{"compound": "C2H2NI", "space_group": "C2/m", "method": "DFT-HSE06", "calculated min. direct gap [eV]": 3.49}